| Formula | Space group | System | Theory | Remark | Result | experiment |
|---|---|---|---|---|---|---|
| TaN | P63/mmc | O_N, 1 in every 18 substituted | r2SCAN | - | lattice parameter along the a axis 2.949 Å; lattice parameter c 5.670 Å; avg. dopant–NN distance (6 neighbors) 2.253 Å; relative change in volume per atom 0.279 % | - |
| Al3NPAs | P3m1 | - | SCAN | - | calculated band gap 0.00 eV | - |
| SiC3 | P-4m2 | - | PET-MAD-S 1.6 (machine-learned potential) | - | V/N 8.0 Å³/atom | - |
| ordered Ga0.5Al0.5Sb | P3m1 | Ga_Al[0] (site 3 of 3), pure-element reservoirs, 36-atom supercell | PET-OMat-S+D3(BJ) (machine-learned potential) | - | defect formation enthalpy ΔHf -0.06 eV | - |
| CdZnO2 | Pmc21 | (010) surface, 12.0 Å film | PBEsol | - | average nearest-neighbour interatomic distance 2.002 Å; vertical distance between the film's topmost and bottommost nuclei 9.883 Å; shortest interatomic distance 1.940 Å | - |
| SnPtS4 | P2/m | S_i[0], supercell size: 24 atoms | HSE06 | - | calculated largest spacing between adjacent energy levels near the Fermi level 0.797 eV; calculated ε(lowest unoccupied) − ε(highest occupied) 0.797 eV | - |
| ordered In0.5Al0.5N | P3m1 | - | PET-OMat-S (machine-learned potential) | - | elastic tensor component C44 69.17 GPa | - |
| Sn2Si2S2TeSe5 | - | nanosheet | PBE | - | DOS within ~0.4 eV of EF 0.180 states/eV per atom | - |
| CsCl (110) surface | Pm-3m | 8.4 Å slab | HSE06@PBE | - | ionization energy 6.41 eV | CsCl (Pm-3m): ionisation energy 7.71 eV (photoelectric threshold) |
| SnBiSbSe4 | R3m | neutral Bi vacancy, 28-atom cell, from the pure elements | r2SCAN | doubtful: it includes the strain energy of another functional's geometry | defect formation enthalpy ΔHf 2.09 eV | - |
| AlS | P63mc | I_S (site 1 of 4), 1 in every 24 substituted | PBE+D3 | - | calculated largest spacing between adjacent energy levels near the Fermi level 1.145 eV; calculated ε(lowest unoccupied) − ε(highest occupied) 0.000 eV | - |
| Ge2Si3C3Sn2 | P3m1 | - | PBEsol | - | formation energy per atom 0.43 eV/atom | - |
| GaAl4As4Sb | R3m | (11-20) surface, 6.2 Å film | PBE | - | ionization energy 5.13 eV | - |
| Ti2MoSi6 | C222 | - | r2SCAN+SOC | - | DOS within ~0.4 eV of EF 0.289 states/eV per atom | - |
| ordered Sr0.25Ca0.75Pb3 | Im-3m | - | r2SCAN | doubtful | DOS within ~0.4 eV of EF 0.428 states/eV per atom | - |
| L10 NiMn | P4/mmm | - | PBE | - | (ρλ)_avg over directions 8.503 10⁻¹⁶ Ω m²; resistivity–mean free path product in the basal plane 9.871 10⁻¹⁶ Ω m²; (ρλ)_c 6.658 10⁻¹⁶ Ω m² | - |
| Zn3SO2 (110) surface | Cmc21 | 5.2 Å slab | PET-OMat-S (machine-learned potential) | - | surface energy per unit area 0.52 J m⁻² | - |
| α′-Ga2S3 (010) surface | Cc | 13.1 Å slab | PBEsol | - | electron affinity (EA) 4.29 eV | - |
| MgP2SnS6 | C2 | - | rev-vdW-DF2 | - | formation energy per atom -0.64 eV/atom | - |
| AlV (11-20) surface | P-6m2 | 6.8 Å slab | PBE | - | DOS within ~0.2 eV of EF 1.068 states/eV per atom | - |
| cassiterite (SnO2) | - | (001) face, 9.6 Å slab | HSE06@PBE | - | calculated band gap 2.25 eV | bulk SnO2 (rutile, P42/mnm): band gap 3.54 eV (298 K, direct) |
| MgZn3S2Se2 | P3m1 | - | HSE06@PBE | - | calculated Eg (direct) 2.441 eV | - |
| MnOF | Pnma | - | rev-vdW-DF2 | - | calculated band gap 0.00 eV | - |
| Al3GaSb4 | P-43m | neutral Sb-on-Al antisite, 32-atom cell, from the pure elements | SevenNet-l3i5 (machine-learned potential) | - | defect formation enthalpy ΔHf 1.36 eV | - |
| K2MgH2F2 (001) surface | I4/mmm | 6.6 Å slab | PBE+D3(BJ) | - | surface energy per unit area 0.28 J m⁻² | - |
| LuSc2N3 (10-10) surface | P-3m1 | 8.4 Å slab | PBEsol | - | DOS within ~0.2 eV of EF 0.292 states/eV per atom | - |
| CuPt-ordered InGaAs2 | R3m | (11-20) surface, 10.4 Å film | r2SCAN | - | electron affinity (EA) 4.07 eV | - |
| PtAgCu2 (110) surface | Pmm2 | 4.4 Å slab | r2SCAN | - | vacuum work function 5.03 eV | - |
| SnPt2SSe5 | Cm | nanosheet, 1 layer thick | PBE+D3(BJ) | - | calculated Eg (direct) 1.287 eV | - |
| Ga5AlN4As2 | P3m1 | O substituting for N (site 2 of 4), 1 in 12 | r2SCAN | - | lattice parameter along the a axis 3.457 Å; lattice parameter c 17.19 Å; avg. dopant–NN distance (4 neighbors) 2.118 Å; relative change in volume per atom 1.060 % | - |
| 2H-MoSe2 | - | Al_Mo, biaxial ε∥ = +3% on (0001), doping level 1/8 | PBE+D3(BJ) | - | lattice parameter along the a axis 3.377 Å; lattice parameter c 12.51 Å; avg. dopant–NN distance (6 neighbors) 2.552 Å; relative change in volume per atom -0.525 % | - |
| cubic double perovskite Ba2CaMoO6 (110) surface | - | 11.8 Å slab | PBEsol | - | average nearest-neighbour interatomic distance 2.111 Å; vertical distance between the film's topmost and bottommost nuclei 11.21 Å; shortest interatomic distance 1.774 Å | - |